Task: estimate the r2SCAN+rVV10 result for Na2GeBr4 (space group Pbam).
Answer: energy spacing of the two uppermost valence bands 0.00 eV

Q: What does r2SCAN+rVV10 give for Tl3HoSb2Se6 (space group C2/m)?
A: The energy spacing of the two uppermost valence bands is 0.38 eV.

Q: What does r2SCAN+rVV10 give for SmTbNBr3 (space group C2/m)?
A: The energy spacing of the two uppermost valence bands is 0.35 eV.

Task: estimate the r2SCAN+rVV10 result for Rb2PtSe2 (space group Immm).
Answer: energy spacing of the two uppermost valence bands 0.70 eV

Task: estimate the r2SCAN result for MgSeO3 (magnesium selenite) (space group Pnma).
Answer: energy spacing of the two uppermost valence bands 0.17 eV

Task: estimate the r2SCAN result for LiSrBO3 (space group P21/c).
Answer: energy spacing of the two uppermost valence bands 0.00 eV

Q: What does r2SCAN+rVV10 give for CsBiSeS (space group R3m)?
A: The energy spacing of the two uppermost valence bands is 0.62 eV.

Q: What does r2SCAN give for Tl2Ti2O7 (space group C2/m)?
A: The energy spacing of the two uppermost valence bands is 0.17 eV.

Task: estimate the r2SCAN+rVV10 result for CsRbK2OI2 (space group I4mm).
Answer: energy spacing of the two uppermost valence bands 0.00 eV

Task: estimate the r2SCAN+rVV10 result for C11H11NOS2 (space group P-1).
Answer: energy spacing of the two uppermost valence bands 0.19 eV

Q: What does r2SCAN+rVV10 give for B1 potassium chloride?
A: The energy spacing of the two uppermost valence bands is 0.00 eV.

Task: estimate the r2SCAN result for In2USnO8 (space group Cmmm).
Answer: energy spacing of the two uppermost valence bands 0.10 eV

Q: What does r2SCAN+rVV10 give for C18H30O24Zn3 (space group C2)?
A: The energy spacing of the two uppermost valence bands is 0.00 eV.

Q: What does r2SCAN+rVV10 give for Rb3TmY2Se6 (space group C2/m)?
A: The energy spacing of the two uppermost valence bands is 0.00 eV.

Q: What does r2SCAN give for LaBiO4 (space group I41/a)?
A: The energy spacing of the two uppermost valence bands is 0.00 eV.

Task: estimate the r2SCAN result for Ba2NdSbO6 (space group Fm-3m).
Answer: energy spacing of the two uppermost valence bands 0.00 eV

Task: estimate the r2SCAN+rVV10 result for NaLi2TaSe4 (space group P-42m).
Answer: energy spacing of the two uppermost valence bands 0.04 eV

Task: estimate the r2SCAN result for Ca3GaP3 (space group Cmce).
Answer: energy spacing of the two uppermost valence bands 0.01 eV

Task: estimate the r2SCAN+rVV10 result for Rb2MgSnTe4 (space group I-42m).
Answer: energy spacing of the two uppermost valence bands 0.00 eV

Task: estimate the r2SCAN result for Ba2Cu2HfS5 (space group C2/m).
Answer: energy spacing of the two uppermost valence bands 0.09 eV

Q: What does r2SCAN give for AgZn2AlSe4 (space group I-42m)?
A: The energy spacing of the two uppermost valence bands is 0.04 eV.

Task: estimate the r2SCAN+rVV10 result for Ba2AlPaS6 (space group Fm-3m).
Answer: energy spacing of the two uppermost valence bands 0.00 eV

Q: What does r2SCAN+rVV10 give for RbLi2AcSb2 (space group P-3m1)?
A: The energy spacing of the two uppermost valence bands is 0.00 eV.

Q: What does r2SCAN give for ZnSnF4 (space group C2/c)?
A: The energy spacing of the two uppermost valence bands is 1.26 eV.

Task: estimate the r2SCAN result for SrGa2As2 (space group P2/m).
Answer: energy spacing of the two uppermost valence bands 0.38 eV

Task: estimate the r2SCAN+rVV10 result for KNa2CuBr4 (space group Cmcm).
Answer: energy spacing of the two uppermost valence bands 0.00 eV

Task: estimate the r2SCAN result for Rb4SiO4 (rubidium orthosilicate) (space group C2/c).
Answer: energy spacing of the two uppermost valence bands 0.01 eV

Q: What does r2SCAN give for Fr2ZnGe (space group Cmcm)?
A: The energy spacing of the two uppermost valence bands is 0.86 eV.

Q: What does r2SCAN+rVV10 give for Cs3Pb2PaS6 (space group C2/m)?
A: The energy spacing of the two uppermost valence bands is 0.53 eV.

Q: What does r2SCAN+rVV10 give for C10H14GeN6O4 (space group C2/c)?
A: The energy spacing of the two uppermost valence bands is 0.00 eV.

Q: What does r2SCAN give for Mg3Hf2TiN6 (space group C2/m)?
A: The energy spacing of the two uppermost valence bands is 0.00 eV.

Q: What does r2SCAN give for Ba11W4O23 (space group P1)?
A: The energy spacing of the two uppermost valence bands is 0.00 eV.